Al3GaB2P6 (space group Cm, #8) by PET-OMat-S (machine-learned potential) → volume 17.5 Å³ per atom
CuZrSiAs (space group P4/nmm, #129) by DFT-PBE → volume 16.4 Å³ per atom